Simulation summary

When ZrTi<sub>2</sub>Ni<sub>2</sub>Pd<sub>2</sub>As<sub>4</sub> in Pm, No. 6 is calculated with r²SCAN, the mean Bader basin volume (Zr) is 13.9 Å³, the mean Bader basin volume (Ti) is 10.4 Å³, the mean Bader basin volume (Ni) is 12.6 Å³, the mean Bader basin volume (Pd) is 18.2 Å³ and the mean Bader basin volume (As) is 20.6 Å³.
When Hf6AuSb2 in P-62m is calculated with r²SCAN, the mean Bader basin volume (Hf) is 17.7 Å³, the mean Bader basin volume (Au) is 26.8 Å³ and the mean Bader basin volume (Sb) is 29.8 Å³.
When SrMnF4 in Cmc21 is calculated with r2SCAN+U, the mean Bader basin volume (Sr) is 17.2 Å³, the mean Bader basin volume (Mn) is 10.2 Å³ and the mean Bader basin volume (F) is 15.1 Å³.
We ran r2SCAN+rVV10 on La<sub>6</sub>SbP<sub>3</sub>S<sub>2</sub> in C2/m, No. 12 and found that its mean Bader basin volume (La) is 22.8 Å³, its mean Bader basin volume (Sb) is 40.1 Å³, its mean Bader basin volume (P) is 32.5 Å³ and its mean Bader basin volume (S) is 30.9 Å³.